First-principles data

formula, symmetry, case, theory, remark, result
N in an interstitial site at the commensurate Al3Sc(111)/low-quartz SiO2(0001) interface with O termination on the SiO2 side, -, "energetically preferred interstitial site, solute coverage of one atom per 0.87 nm², surface unit cells matched 3:4, relative rotation 30°, 1.7% and 1.7% strain on SiO2", r²SCAN, "not checked against measurements; an idealized interface, with no sites tried inside the SiO2; the partner has distorted; a lower structure may exist", segregation energy relative to an interstitial site in bulk Al3Sc (negative = favourable) -1.86 eV
non-crystalline InGaZnO4, -, "In atom (with a share of the trapped electrons; neighbours O at 2.13, 2.21, 2.32 and 2.35 Å; nearest metal Zn at 2.89 Å; 3.44 Å from the defect) at an O vacancy holding one H (charge -1; as H on metal; the missing O was bonded to 1 In, 1 Ga and 2 Zn; nearest metals Ga at 1.7 Å, Zn at 2.0 Å, Zn at 2.4 Å, In at 3.1 Å and Ga at 3.2 Å)", r2SCAN ΔSCF, "not checked against measurements; a learned potential made the glass; it may ionize in a larger cell; metals trap two of the electrons, and in HSE06 such forms are almost never as stable as charge +1; without the cell's charged background, about 0.2 eV higher per unit of positive charge", In 3d core-level binding energy shift relative to the In average in the defect-free film -0.72 eV
α-quartz SiO2, P3221, "Hf on Si's site next to P on Si's site, charge +1, atom: Hf with 4 O at 1.90 to 2.00 Å, part of the defect", r²SCAN, -, Hf Bader charge q (ground state) 2.60 e
gaseous SnPhCl3⁻, -, "doublet, anion of: trichloro(phenyl)tin", ωB97X-D3(BJ), -, Sn(center)–C(ligand) distance 2.162 Å; center-to-ligand d_min(Sn–Cl) 2.393 Å; longest Sn–Cl distance from the central atom to a ligand 2.521 Å; smallest C–Sn–Cl valence angle 97 deg; largest carbon–tin–chlorine bond angle 101 deg; smallest ∠(Cl–Sn–Cl) 98 deg
clean (110) facet of W, -, "reaction nPrCOOH → C4H7O* + O* + H* (in which further bonds part too; nPrCOOH = butanoic acid), supercell area of 1.13 nm²", r2SCAN+rVV10, -, Bader charge on the reacting H atom in the transition state 0.18 e
Mo(NH2)F3* dissociation to MoF3* + NH2* on β-Mo2N(001) (Mo/N termination), -, -, optB88-vdW//rev-vdW-DF2, the same calculation in rev-vdW-DF2 missed its lab check, barrier height from the adsorbed reactant to the transition state 1.17 eV
clean (110) facet of Mo, -, "inhibitor layer of phenylphosphonic acid (bound by PhPO3H2 → PC6H6O3* + ½ H2), supercell area of 1.54 nm²", rev-vdW-DF2//r2SCAN+rVV10, r2SCAN+rVV10 missed its lab check on layers' densities and losses, mean reaction energy of the molecules added between 0 and 0.7 per nm² -4.83 eV; mean reaction energy of the molecules added between 0.7 and 1.3 per nm² -4.88 eV; mean reaction energy of the molecules added between 1.3 and 2 per nm² -5.11 eV; mean reaction energy of the molecules added between 2 and 2.6 per nm² -1.32 eV
bare Ru(0001), -, "C atom (bonded to 3 H and C) of intact adsorbed SiMe3(OEt), coverage 0.99 per nm²", r2SCAN+rVV10, "at best metastable, as a reacted form is lower", shortest C–H bond length 1.09 Å; largest bond length d(C–H) 1.10 Å; bond distance R(C–C) 1.50 Å; z − z(top heavy atom of the adsorbate-free surface) 3.3 Å
gas-phase dissociation i-C3F7OCH3 → (CF3)2CFOCH2 + H, -, parent molecule: heptafluoroisopropyl methyl ether, ωB97M-V//ωB97X-D3(BJ), not checked against measurements, "bond strength (BDE, 0 K) 4.24 eV"
HfZrO4, Pc, "interstitial Na, an ordered alloy, in the lowest form on its migration path", r²SCAN, a rival form or path lies close; not checked against measurements, "relaxation volume for q = +1, E_F at the VBM 11.7 Å3; relaxation volume ΔV_rel of the +1 charge state, Fermi energy at the conduction band edge 13.8 Å3"
Zr5AgSb3, P63/mcm, r2SCAN structure, r2SCAN + Boltzmann transport with a constant mean free path, this method missed its lab check; so anisotropic that a polycrystal's value can lie far from the mean, single-band carrier concentration at 295 K from the absolute value of the mean R_H 0.585 ×10²² cm⁻³; Hall mobility at 295 K divided by the mean free path in nm 4.13 cm²/(V s)
rock-salt SnAs, Fm-3m, r2SCAN structure, r2SCAN + Boltzmann transport with a constant mean free path, this method missed its lab check, initial slope dρ_H/dB of the ordinary Hall resistivity at 295 K (negative if electron-like) -2.58 ×10⁻¹⁰ m³/C
pre-reactive complex for the protonolysis reaction WO2Cl2 + CH3OH → WO2(CH3O)Cl + HCl in the gas phase, -, singlet spin state, r2SCAN-D4//ωB97X-D3(BJ), not checked against measurements, enthalpy relative to the separated reactants at 298 K -52.5 kJ/mol
an O vacancy near the interface of SiO2 on the polar faces of GaN, -, "5.9 Å into the amorphous SiO2 from interface 2, the N face, (000-1), of GaN against SiO2, at a site bonded to 2 Si", HSE, one site in one model; a metastable level; includes a wider rearrangement of the stack; not converged with the cell's size; this method missed its lab check, "+2/+1 trap level above the GaN valence band edge 2.65 eV; (+2/+1) charge transition level below the CBM of GaN 0.56 eV; +2/+1 trap level above the valence band edge of amorphous SiO2 3.68 eV; trap depth below the conduction band of amorphous SiO2, +2/+1 transition 3.80 eV; +1/0 trap level above the GaN valence band edge 1.81 eV; (+1/0) charge transition level below the CBM of GaN 1.40 eV"
electron-induced dipolar dissociation of gaseous ZnI2 into I⁻ and ZnI⁺, -, -, r2SCAN-D4//ωB97X-D3(BJ), not checked against measurements, thermochemical onset at 0 K 8.67 eV
fluorinated α-phase Al2O3(0001) with 10.2 F per square nanometre, -, "reaction Al(OCH3)2* + F* + Si(CH3)3(OCH3)(g) → Al(OCH3)3* + SiF(CH3)3(g) at a top Al atom (originally bonded to 3 F and 3 O), restructured surface, 1.37 nm² supercell", RPBE//r2SCAN+rVV10, "not checked against measurements; the starting site has a lower form; the surface has many rebuilt forms, and lower ones may exist", ligand uptake energy (negative = exothermic) -0.25 eV
the gas-phase dissociative electron attachment e⁻ + Bi(SH)3 → Bi(SH)2 + SH⁻, -, -, CCSD(T)//ωB97X-D3(BJ), not checked against measurements, thermochemical onset at 0 K 0.02 eV
self-trapped-hole peroxide center with net charge +2 in amorphous Ga-Zn mixed oxide ([Ga]:[Zn] = 2:1), -, "residing within a few Å of an O atom with states at the top of the valence band, original first shell: 1 Ga at 1.82 Å, 2 Zn at 1.90 and 1.93 Å", HSE06 (relaxed in HSE06), "a learned potential made the glass; not checked against measurements, and a related check on crystals missed; one site in one model", effective electron correlation energy (U) -0.57 eV
"thermal ALD of CoSi on Co/Si-terminated CoSi(100) from Co2(CO)8, then Si2Cl6, then H2", -, "doses: 10 Pa for 2 s then 100 Pa for 10 s then 100 Pa for 10 s, with 5 s purges", a mean-field microkinetic model on RPBE//rev-vdW-DF2 (worse than guessing on published processes), "this model missed its lab check; growth from the precursor alone may be false; the model has no sink for the precursor's carbon, so any that stays limits growth; unlimited, CVD-like growth from an endless supply of gas, off the film's composition, with solid C favoured", net Co deposition per ALD cycle at 200 °C 30000 atoms/nm²; net Si deposition per ALD cycle at 200 °C 0.12 atoms/nm²; net Co deposition per ALD cycle at 300 °C 170000 atoms/nm²; net Si deposition per ALD cycle at 300 °C 0.32 atoms/nm²; net Co deposition per ALD cycle at 400 °C 160000 atoms/nm²; net Si deposition per ALD cycle at 400 °C 0.53 atoms/nm²
Rh, Fm-3m, "C trapped at a vacancy, vacancies in equilibrium, under 1 bar each of CH4 and H2, if no compound forms", RPBE on rescaled r2SCAN geometries, not checked against measurements, log10 of the equilibrium concentration of dissolved C in atoms per host atom at 100 °C -36.2; log10 of the equilibrium concentration of dissolved C in atoms per host atom at 400 °C -17.4; log10 of the equilibrium concentration of dissolved C in atoms per host atom at 800 °C -8.4
gas-phase bond fission of H2S2 yielding HSS + H, -, parent molecule: disulfane, B2GP-PLYP-D3(BJ)//ωB97X-D3(BJ), not checked against measurements, "bond strength (BDE, 0 K) 2.98 eV"
elementary step SiClCH3* → SiCH3* + Cl* on the Si-terminated (011) surface of PtSi (axes b < a < c), -, -, RPBE//rev-vdW-DF2, -, barrier height from the adsorbed reactant to the transition state 0.36 eV
F segregant at the Σ11 (113)[1-10] STGB in fcc Cu, -, "most energetically favourable site, 1 impurity atom per 0.85 nm²", r²SCAN, -, minimum F-Cu distance from the solute 2.09 Å; Q_Bader(F solute) -0.76 e; Voronoi polyhedral volume of the F solute atom 12.1 Å3
amorphous ternary oxide containing indium and gallium in a mole ratio of 1 to 2, -, "In atom (neighbours O at 2.10, 2.15, 2.15, 2.16 and 2.28 Å; nearest metal Ga at 3.01 Å; 2.02 Å from the defect) at an O vacancy (charge +1; the missing O was bonded to 2 In and 2 Ga; nearest metals Ga at 1.7 Å, In at 2.0 Å, In at 2.4 Å, Ga at 2.5 Å and Ga at 3.4 Å)", LAK on r2SCAN geometries, not checked against measurements; a learned potential made the glass; the isotropic part lacks core polarization; this form is never the stable one in HSE06, isotropic ¹¹⁵In HFCC 1013 MHz; smallest-magnitude principal value of the ¹¹⁵In hyperfine tensor 955 MHz; intermediate-magnitude principal value of the ¹¹⁵In hyperfine tensor 960 MHz; principal hyperfine parameter A_ii of ¹¹⁵In (largest in magnitude) 1125 MHz